r2SCAN+rVV10 gives one Ca atom on free-standing 1L 1H-MoS₂ with a 21.8°-misoriented 5-7 tilt boundary with Mo-Mo bonds (remark: this method missed its lab check; the saddle is unconfirmed) an energy relative to the free atom (at the transition state for passing through) of 0.42 eV, an energy relative to bulk Ca (at the transition state for passing through) of 2.66 eV and an energy relative to an adatom on the pristine sheet (at the transition state for passing through) of 2.18 eV.